Calculated properties

CoCp(CO)2 adsorbed on hydroxylated monoclinic HfO2(001), with 7.6 bridging OH per nm², molecular adsorption, coverage 0.95 nm⁻² by rev-vdW-DF2//r2SCAN+rVV10 (remark: not checked against measurements) -> E$_{slab}$+ads − E$_{slab}$ − E$_{ads}$,free -0.67 eV
Pt in Fm$\bar{3}$m, no. 225, $\mathrm{P_{i}}$, most stable position, P coordination: 6 Pt by r2SCAN meta-GGA (remark: run without spin, though r2SCAN would give the crystal moments) -> lowest of the three local vibrational mode energies of P (host atoms fixed) 54 meV, second-lowest of the three local vibrational mode energies of P (host atoms fixed) 54 meV, highest of the three localised-mode energies of phosphorus (frozen host) 54 meV
substitutional Zn on the Si site at the Si-terminated CoSi$_2$(111)/β-Si$_3$N$_4$(0001) coincidence interface, site of lowest segregation energy, one solute atom per 0.49 nm², near-coincidence match of 4:1 surface cells, in-plane rotation 0°, misfit accommodated by straining Si$_3$N$_4$ -1.2% and -1.2% by r2SCAN meta-GGA (remark: an idealized interface, with no sites tried inside the Si3N4) -> distance from the Zn solute to the nearest Co atom 2.35 angstrom, distance from the Zn solute to the nearest Si atom 2.39 angstrom, Bader partial charge of the Zn impurity atom 0.31 e, Voronoi volume of the Zn solute 13.8 Å³
β-Si$_3$N$_4$ in P6$_3$/m, no. 176, $\mathrm{Nb_{Si}}$, charge 0, spin 1/2, about Cs symmetry, nucleus: Nb with 5 N at 1.94 to 2.76 Å, part of the defect and with the most spin by PBEsol on HSE06 geometries -> integrated spin magnetization in the atom's Voronoi volume 0.641 electrons
amorphous multicomponent oxide with In, Ga and Zn cations in a mole ratio of 1:4:1, O atom (bonded to 1 Ga and 3 Zn; 3.73 Å from the defect) at an O vacancy holding two H (charge +2; as one H on metal and a hydroxyl; the missing O was bonded to 2 Ga and 1 Zn; nearest metals Ga at 1.8 Å, Ga at 1.9 Å, Zn at 2.6 Å, Ga at 2.9 Å and Ga at 3.7 Å) by HSE06 on r2SCAN geometries (remark: such values missed their lab check; a learned potential made the glass) -> oxygen-17 quadrupolar coupling C_Q 2.38 MHz
hydroxylated α-Al2O3(0001), with 15.3 bridging OH per nm², gain peak (mostly the O-H stretch of weakly hydrogen-bonded OH bonded to two Al) in the infrared difference spectrum (after less before, reacting groups only, field normal to the surface, 20 cm-1 line width) of the step O-H* + Hf(MeCp)2Me(OMe) → O-Hf(MeCp)2(OMe)* + CH4, 1.4 nm² cell by r2SCAN+rVV10 (remark: such values missed their lab check in r2SCAN+rVV10; the product may have lower forms) -> harmonic frequency ω 3795 cm^-1
Pd$_2$Si in P$\bar{6}$2m, no. 189, $\mathrm{Zn_{Pd}}$, lowest-energy inequivalent site, rich limits bounded by the elemental phases or spontaneous vacancy formation, competing compounds not considered by optB86b-vdW on r2SCAN geometries (remark: not checked against measurements) -> solution energy of Zn under Pd-rich conditions, relative to bulk Zn 0.77 eV, solution energy of Zn under Si-rich conditions, relative to bulk Zn -0.24 eV
GaAs(110), with one OH on each top Ga and one H on each top As, surface O atom (bonded to Ga, and to Zn of the adsorbate; 0.1 Å above the adsorbate-free surface's top heavy atom) beside the adsorbed product of the step O-H* + ZnEt2 → O-ZnEt* + C2H6, coverage 0.74 per nm² by r2SCAN+rVV10 (remark: the surface is metastable, as it has a lower form; the product may have lower forms) -> O–Ga bond length 1.76 angstrom, bond length between surface O and adsorbate Zn 1.81 angstrom
gaseous TaCl4(OAc), name: (acetato)tetrachlorotantalum by G0W0@ωB97X-D3(BJ)//ωB97X-D3(BJ) (remark: not checked against measurements) -> ionisation energy of occupied level 13, counted from the highest, degenerate levels grouped 14.2 eV, ionisation energy of occupied level 14, counted from the highest, degenerate levels grouped 14.7 eV, ionisation energy of occupied level 15, counted from the highest, degenerate levels grouped 15.1 eV, ionisation energy of occupied level 16, counted from the highest, degenerate levels grouped 15.5 eV, ionisation energy of occupied level 17, counted from the highest, degenerate levels grouped 17.2 eV, ionisation energy of occupied level 18, counted from the highest, degenerate levels grouped 17.5 eV
m-ZrO$_2$, $\mathrm{F_{O}}$–$\mathrm{Y_{Zr}}$ center, charge -1, spin 1/2, on the O site with 3 Zr at a mean 2.09 Å, about C1 symmetry, nucleus: Zr with 7 O at 2.05 to 2.30 Å, 3.31 Å from the atom with the most spin by r2SCAN on HSE06 geometries (remark: hardly checked against measurements for such a metal; the orbital term is left out, and may be large; the isotropic part lacks core polarization; in a test radical the isotropic part was over 25% off the all-electron value) -> ⁹¹Zr dipolar hyperfine term T (A∥ = a$_{iso}$ + 2T) -1.71 MHz
hydroxylated (101) surface of α-cristobalite SiO$_2$, 4.9 OH nm⁻², all single silanols, reaction O-La(iPrCp)2* + O3 → O-La(iPrCp)(iPrCpO3)* (oxidant's insertion; following O-H* + La(iPrCp)3 → O-La(iPrCp)2* + iPrCpH; the grafted La is bonded to two O and two OH of the surface), surface supercell of 1.63 nm² by r2SCAN+rVV10 (remark: the reference surface relaxed to a lower form) -> zero-point correction to E$_{TS}$, with the separated reactants as the zero of energy 0.03 eV
HfZrO$_4$ in Pc, no. 7, $\mathrm{La_{Hf}}$–$\mathrm{Sc_{Hf}}$ center, polar orthorhombic phase, Hf and Zr in alternate (001) planes, charge -1, spin 1/2, about C1 symmetry, nucleus: La with 8 O at 2.30 to 2.94 Å, part of the defect, 2.31 Å from the atom with the most spin by PBEsol on HSE06 geometries (remark: this charge is never the stable one) -> integrated spin magnetization in the atom's Voronoi volume 0.036 electrons
non-crystalline In-Ga oxide of metal composition In:Ga = 1:5, 12 In atoms, quenched structure 4, no defects by r2SCAN meta-GGA (remark: such values missed their lab check, which had only other elements; a learned potential made the glass) -> mean absolute ¹¹⁵In quadrupolar coupling constant C_Q over all sites 178 MHz, mean abs(C_Q) of ¹¹⁵In (4 sites, In–O CN = 5) 164 MHz, mean abs(C_Q) of ¹¹⁵In (8 sites, In–O CN = 6) 185 MHz
formation of the AsH$_3$⁺/HfF$_4$⁻ ion pair in electron collisions with free HfF$_4$(AsH$_3$) molecules by CCSD(T)//ωB97X-D3(BJ) (remark: not checked against measurements) -> thermodynamic threshold energy at 0 K 9.59 eV
nitrogen on the oxygen site near the interface of a-Al$_2$O$_3$ on a-InGa$_3$Zn$_2$O$_8$, mixed Ga/In/Zn coordination (1/2/1), 6.3 Å inside a-InGa$_3$Zn$_2$O$_8$ from interface 1 by HSE06 hybrid DFT (remark: one site in one model; a metastable level; the glass itself may hold the carrier; includes a wider rearrangement of the stack; not converged with the cell's size; its depth differs with its charge; this method missed its lab check) -> ε(+2/+1) − E$_{VBM}$, a-InGa$_3$Zn$_2$O$_8$ 2.15 eV, depth of the (+2/+1) defect level below the conduction band edge of amorphous InGa$_3$Zn$_2$O$_8$ 0.71 eV, ε(+2/+1) − E$_{VBM}$, a-Al$_2$O$_3$ 1.93 eV, depth of the (+2/+1) defect level below the conduction band edge of amorphous Al$_2$O$_3$ 3.51 eV
non-crystalline Ga-Zn oxide of metal composition Ga:Zn = 5:1, Ga atom (with a share of the trapped electrons; neighbours O at 1.87, 1.87 and 1.91 Å; nearest metal Ga at 2.41 Å; 1.45 Å from the defect) at an O vacancy (charge 0; the missing O was bonded to 2 Ga and 1 Zn; nearest metals Ga at 1.4 Å, Ga at 1.6 Å, Zn at 2.3 Å, Ga at 2.8 Å and Ga at 3.2 Å) by r2SCAN meta-GGA (remark: not checked against measurements; a learned potential made the glass; with the core hole its sign may differ) -> initial-state Ga 1s core-level shift (CLS) from the mean Ga binding energy in the defect-free film 0.00 eV, defect-induced initial-state shift in the Ga 1s binding energy of the same atom 0.19 eV